Formula & Symmetry & System & Method & Remark & Result \\
\hline
BeTe & F-43m & cleavage on the (100) plane, cut between atomic planes 1.42 Å apart, with Be outermost on one side and Te on the other & r²SCAN & not checked against measurements & σ$_{max}$ of the rigid traction–separation curve 23.2 GPa; displacement jump at peak traction 0.95 Å \\
indium arsenide & F$\bar{4}$3m, #216 & brittle cleavage parallel to the (100) crystallographic plane, cleaved between atomic layers 1.53 Å apart, one surface In-terminated and the other As-terminated & r²SCAN & not checked against measurements & σ$_{max}$ of the rigid traction–separation curve 19.5 GPa; displacement jump at peak traction 0.8 Å \\
AlSb & F-43m & cleavage on the (111) plane, cut between atomic planes 2.67 Å apart, with Al outermost on one side and Sb on the other & PBEsol on rescaled r²SCAN geometries & not checked against measurements & critical stress σ$_c$ for rigid cleavage, estimated at the r²SCAN peak-stress opening 12.6 GPa \\